Calculated properties

unsupported 6-cation-layer ZrO$_2$ (100) slab cleaved from the cubic Fm-3m phase, H$_2$O adsorbed on both faces, 1 per 26 Å² on each | r2SCAN on r2SCAN+rVV10 geometries (remark: not checked against measurements; the film left that phase as it relaxed, and what it became depends on the search) | surface excess energy per unit area relative to the parent crystal and gaseous H$_2$O at 0 K, averaged over both sides: -0.014 J/m^2 | E − E$_{ref}$ (ref.: bulk monoclinic P21/c with isolated H$_2$O at 0 K): 163.9 meV per cation